Simulation summary

r2SCAN meta-GGA run on BaSrTiSnO6 [F-43m] (remark: doubtful: the cell and its end members may not have kept one structure) finished: ΔH_mix relative to Ba2TiSnO6 (Fm-3m) and Sr2TiSnO6 (Fm-3m) = 5.371 meV/atom